Computed values

scandium nitride (Sc₄N₃) in R-3m, #166 by r²SCAN -> average volume per atom 13.4 Å³/atom